DFT results

DFT-HSE06 predicts that RbSc2F7 [P4/mmm] has a computed Eg^dir of 8.71 eV and a ρ of 2.92 g/cm³.